## Mg<sub>7</sub>Zn<sub>2</sub>As<sub>2</sub>Te<sub>6</sub> [P-3m1, #164]
DD-r²SCANH with spin-orbit coupling results
bandgap difference (lowest direct − fundamental, DD-r2SCANH): 0.20 eV

## Y<sub>2</sub>ZnSe<sub>4</sub> [Pnma, #62], (101) face
r²SCAN+rVV10 results
surface formation energy: 0.67 J/m^2